Simulation summary

r2SCAN meta-GGA gives a neutral Cr-on-In antisite (6-fold site) in CrIn2Se4 (Imma) (28-atom cell, from the pure elements) a formation energy E_f of -0.4 eV.

HSE06 hybrid DFT predicts that the (010) surface of InGaNAs (Cm) (7.4 Å film) has an EA of 4.3 eV.

r2SCAN meta-GGA predicts that Cu12AlAg3 (Immm, #71) has a mean separation ⟨d⟩ between silver and its 12 closest neighbors of 2.638 Å.

HSE06 hybrid DFT predicts that a nitrogen atom occupying a phosphorus lattice site (next to 2 Al and 2 B) in AlB2P2As (C2, #5) (1-in-12 replacement) has a length of lattice vector a of 10.70 Å, a lattice constant b of 4.893 Å, a lattice constant c of 6.873 Å, a ⟨dNN⟩ (dopant site, 4-fold coordination) of 1.832 Å and a change in average atomic volume of -3.356 %.